Calculated properties

## AlInO3 (P6_3/mmc), (0001) plane strained biaxially by +1.5%, remaining dimensions unchanged
LAK results
hole mass (harmonic mean over directions): 1.493 m_e
energy relative to the unstrained cell: 5.804 meV/atom
mean in-plane stress, positive in tension: 6.333 GPa

## β-Si3N4 (P6_3/m), pressurized to 6 GPa
GGA-PBE results
hole mass (harmonic mean over directions): 1.031 m_e

## Mo2W2S7Se (Pm)
rev-vdW-DF2 results
hole mass (harmonic mean over directions): 0.687 m_e

## hexagonal InGaO3 (P63/mmc), +1% biaxial strain in the (0001) plane
mBJ results
hole mass (harmonic mean over directions): 1.886 m_e

## Sc2Sb2S3Se3 (R3m), pressurized to 1 GPa
PBE+D3(BJ) results
hole mass (harmonic mean over directions): 0.919 m_e

## NbScSr2O6 (I4/m), [100] axis strained by +3%, remaining dimensions unchanged
WC results
remark: doubtful
hole mass (harmonic mean over directions): 1.961 m_e

## Zn2Cd3MgS6 (P3m1), (0001)-plane biaxial strain: -2%
GGA-PBE results
hole mass (harmonic mean over directions): 0.452 m_e
energy relative to the unstrained cell: 6.614 meV/atom
mean in-plane stress, positive in tension: -2.126 GPa

## Re3S4Cl (P-1), (001)-plane biaxial strain: +3%
DFT-LDA results
hole mass (harmonic mean over directions): 0.902 m_e